Simulation summary

According to TM, the point defect Ge_Al in AlPd3 [I4/mcm] (1 of 8 replaced) (remark: doubtful: it includes the strain energy of another functional's geometry) has a substitutional energy of 0.5 eV.
At the GGA-PBEsol level, the point defect Pd_Ge in eulytine-type Bi4Ge3O12 (1 of 6 replaced) shows a substitutional energy of 6.4 eV.
At the HSE level, the point defect Na_Li (site 2 of 3) in TaLi7O6 [R3] (1 of 14 replaced) shows a substitutional energy of 1.5 eV.
At the GGA-PBEsol level, the point defect Ga_V in D022 Al3V [I4/mmm] (1 of 9 replaced) shows a substitutional energy of 2.3 eV.
At the PET-OMat-S+D3(BJ) (machine-learned potential) level, Ga substituting for In (site 2 of 2) in In2Al5As5Sb2 [Cm] (1 in 6) shows a substitutional energy of -0.3 eV.
According to mBEEF, Ta substituting for Ti in TiPdGe [P31m] (1 in 9) (remark: doubtful: it includes the strain energy of another functional's geometry) has a substitutional energy of 1.0 eV.
According to r²SCAN, the point defect Hf_Zn in ilmenite SnZnO3 (1 of 8 replaced) (remark: doubtful: two programs disagree under PBEsol) has a substitutional energy of -3.5 eV.
According to GGA-PBEsol, In substituting for Al in Ag2TlAlS4 [I-4] (1 in 4) has a substitutional energy of 1.3 eV.
At the GGA-PBEsol level, the point defect In_Zn (site 2 of 3) in Zn3HgSe2Te2 [R3m] (1 of 12 replaced) (remark: doubtful: it includes the strain energy of another functional's geometry) shows a substitutional energy of 0.5 eV.
At the rev-vdW-DF2 level, the point defect W_Sn (5-fold site) in SnZrS3Se [P1] (1 of 4 replaced) (remark: doubtful: it includes the strain energy of another functional's geometry) shows a substitutional energy of -0.7 eV.
At the HSE level, the point defect Sn_Ga in GaCo3Hf3 [Cmcm] (1 of 6 replaced) (remark: doubtful: it includes the strain energy of another functional's geometry) shows a substitutional energy of 0.7 eV.
At the r²SCAN level, the point defect Ni_Co in ThCr2Si2-type Co2LaSi2 (1 of 10 replaced) shows a substitutional energy of -0.5 eV.